Computed values

At the HSE06 on r2SCAN geometries level, an O atom (bonded to 4 In; 3.02 Å from the defect) at an O vacancy (charge 0; the missing O was bonded to 4 In; nearest metals In at 2.0 Å, In at 2.2 Å, In at 2.5 Å, In at 2.5 Å and In at 3.4 Å) in glassy In2O3 (remark: such values missed their lab check; a learned potential made the glass; it may ionize in a larger cell; the sign means little, as η is near 1) shows a ¹⁷O QCC (C_Q) of 2.19 MHz.
According to rev-vdW-DF2, W diffusion along the coincidence interface of Ru(0001) with two sheets of graphene (matched at 13:16 surface cells, rotated by 13.9°, graphene strained by -1% and -1%) (remark: the same calculation in r2SCAN missed its lab check; an idealized interface) has a segregation energy from the energetically most favorable site in bulk ruthenium (negative if exothermic) of -0.36 eV.
According to r2SCAN+rVV10, a 10-cation-layer free-standing slab of F-43m zinc blende GaN bounded by (110) faces (3 HF adsorbed per side per 57 Å², (2×2) surface unit cell, indices of the 4.5 × 4.5 × 4.5 Å bulk cell) (remark: not checked against measurements; sensitive to the arrangement of H) has an unsigned vacuum potential jump ΔV_vac between opposite faces of 0.01 eV and a ΔIP vs. bare film (bulk VBM reference, mean of both surfaces) of 1.32 eV.
According to DFT-HSE06, a carbon–niobium defect pair (CO–NbHf) in monoclinic HfO2 (charge -2, spin 1/2, on the O site with 4 Hf at a mean 2.20 Å, about C1 symmetry, nucleus: O with 3 Hf at 2.12 to 2.22 Å and 1 Nb at 2.22 Å, 2.22 Å from the atom with the most spin) has a principal component of A(¹⁷O) with the smallest absolute value of -0.16 MHz, a principal component of A(¹⁷O) with the second-largest magnitude of 1.77 MHz, a ¹⁷O HFC principal value A_ii (greatest in magnitude) of -10.8 MHz and a core spin-polarisation contribution to A_iso(¹⁷O) of 1.47 MHz.
According to LC-ωPBE-D3(BJ)/SMD//B3LYP-D4, Zr–O bond scission in Zr(OH)3-OZr(OH)3, a molecular model of ZrO2, via acidic hydrolysis with H3O⁺ in water (hydrolysis route, +1 explicit H2O, 1 M etchant) (remark: this method missed its lab check; a structure keeps a stray imaginary mode; the metal has fewer neighbors than in many solids, so may react far more easily than its film; the metal may hold too few waters; with so few waters the barrier may be far off; ωB97M-V's barriers on metals are below measured ones; forms with a further bridge, which can be much lower, were left out) has a maximum Gibbs energy rise from the reactants or any minimum to a later transition state at 25 °C of 50.7 kJ/mol and a log10 k (Eyring, per bond, k in s⁻¹, 25 °C, 1 M etchant) of 3.9.
According to HSE06-D3(BJ)//r2SCAN+rVV10 with a CCSD(T) cluster correction, the etch step (*O)2Si(OH)2 + H2O(g) → (*O)Si(OH)3 + *OH (H2O breaking the Si-O back bond; once the site has reacted with 1 H2O) on amorphous SiO2 terminated with free OH groups at 1.4 per nm² (initial coordination shell of the reacting Si: 4 O at 1.61, 1.62, 1.63 and 1.63 Å, scissile bond 1.63 Å, supercell area 1.45 nm²) (remark: r2SCAN+rVV10 missed its lab check on barriers; a higher saddle may lie on the way; one patch of a glass that a learned potential made; one site of one small amorphous model; the surface is metastable, as it has a lower form) has an energy barrier from the adsorbed reactants to the transition state of 1.57 eV, a transition-state energy relative to the separated reactants of 0.99 eV and an E_a (reverse) of 1.14 eV.
According to DFT-HSE06, an O vacancy with added N near the interface of amorphous SiO2 on β-Ga2O3(-201) (1.0 Å into the β-Ga2O3 from interface 1) (remark: one site in one model; not checked against measurements) has a nitrogen binding energy (positive when bound, relative to the free atom) for a charge-conserving reaction at q = 0 of 5.86 eV, a binding energy (positive if bound) relative to a free N atom (Fermi level at mid-gap of β-Ga2O3) of 3.16 eV and a binding energy (positive if bound) relative to a free N atom (Fermi level at the CBM of β-Ga2O3) of 8.40 eV.
At the r2SCAN-D4/SMD//B3LYP-D4 level, the aqueous cleavage of the Si-O bond of Si((CH2)3NH2)(OH)2-OSiH3 (a cluster model of a low-k film or a silane's monolayer) by water (helped by H3PO4) (1 M etchant, 3 more waters treated explicitly, associative channel) (remark: this method missed its lab check; the change with temperature is unreliable) shows a log10 k (Eyring, per bond, k in s⁻¹, 80 °C, 1 M etchant) of 3.2 and a log10 k (Eyring, per bond, k in s⁻¹, 160 °C, 1 M etchant) of 4.8.
According to r2SCAN+rVV10, the etch step (*Ge)SiF3 + H2O(g) → *GeH + SiF3(OH)(g) (H2O breaking the last Si-Ge back bond) on Ge(111), with one H on each top Ge atom (1.25 nm² cell) has a ZPE(TS) − ZPE(adsorbed reactant) of -0.10 eV, a ΔE_ZPE of the transition state vs. separated reactants of -0.04 eV, a ZPE(adsorbed reactant state) − ZPE(separated reactants) of 0.06 eV and a ZPE correction to the reaction energy (separated reactants → separated products) of -0.02 eV.
According to r2SCAN+rVV10 with HSE06 band edges, O on As's site in Al4Sb3As in P-43m (an ordered alloy) (remark: a further charge may be stable; this method missed its lab check) has a maximum stable charge state, q_max of 1 e and a lowest stable charge state of -1 e.
According to DFT-r2SCAN, Ti substituting for Ni at the Σ5 (210)[001] symmetric tilt grain boundary in CsCl-type NiAl (most stable site, one solute atom per 0.73 nm²) has a r_min(Ti–Ni) measured from the solute of 2.37 Å, a r_min(Ti–Al) measured from the solute of 2.60 Å, a Hirshfeld-partitioned magnetic moment of solute Ti of 0.00 Bohr magnetons and a Voronoi volume of the Ti solute of 13.5 Å³.
According to ωB97M-V/SMD//B3LYP-D4, the earliest intermediate in the cleavage of the Si-Ge bond joining SiH2(OH) to GeH3 (a SiGe cluster model) by aqueous HF2⁻ accompanied by NH4⁺ (3 further explicit waters, etchant at 1 mol/L, its parts already together, associative path; at this point: adduct) has a Wiberg index of the scissile Si–Ge bond to the leaving group of 0.95, a net atomic charge of the silicon centre from intrinsic atomic orbitals of 0.91 e, an IAO charge on the leaving Ge of 0.18 e and a Wiberg bond order of the new Si–F bond of 0.26.